GaCl3 on an otherwise clean Rh(111) surface, molecular adsorption, coverage 1.01 nm⁻² | vdW-DF2 (remark: at best metastable, as a reacted form is lower in r2SCAN+rVV10) | shortest adsorbate–surface Ga–Rh distance 2.45 angstrom